According to LDA, tetragonal CsBiO$_2$ (cesium bismuth oxide) (P4mm, #99) has a crystallographic density D$_x$ of 7.243 g/cm^3, a mean nearest-neighbor separation of 2.332 Å, a cell length a of 4.075 Å, a unit-cell parameter c of 5.162 Å and a mean distance between the bismuth site and the 4 closest atoms of 2.180 Å.